Computed values

formula; symmetry; case; method; remark; result
La3LuMg4; #123; -; rMS-RPBEl; -; D(E) averaged from about 0.2 eV below to about 0.2 eV above EF 0.956 states/eV per atom
Bi4SbY5; #87; -; vdW-DF3-opt1; -; D(E) averaged from about 0.2 eV below to about 0.2 eV above EF 0.150 states/eV per atom
ordered IrGa0.2Al0.8; #123; keeping the Co5GaAl4 lattice; SOGGA; -; D(E) averaged from about 0.2 eV below to about 0.2 eV above EF 0.198 states/eV per atom
Ba3Pb2Sn2Zn2; #8; -; r2SCAN meta-GGA; -; D(E) averaged from about 0.2 eV below to about 0.2 eV above EF 0.235 states/eV per atom
Ca2N2Ni; #12; [010] axis strained uniaxially by -0.5%; vdW-DF3-opt1; -; D(E) averaged from about 0.2 eV below to about 0.2 eV above EF 0.369 states/eV per atom
Ga4IrRh; #123; -; r2SCAN meta-GGA; -; D(E) averaged from about 0.2 eV below to about 0.2 eV above EF 0.446 states/eV per atom
MnNiSb2; #164; -; HSE06 hybrid DFT; not the ground state; "D(E) averaged from about 0.2 eV below to about 0.2 eV above EF 0.239 states/eV per atom; electron spin polarization in an energy window around EF 53.43 %; VRH shear modulus G 35.83 GPa; E_Hill 93.00 GPa; elastic tensor component C11 131.0 GPa; elastic tensor component C12 67.95 GPa"
rutile tungsten dioxide; #136; external pressure of 1.5 GPa; HSE06 hybrid DFT; -; D(E) averaged from about 0.2 eV below to about 0.2 eV above EF 0.148 states/eV per atom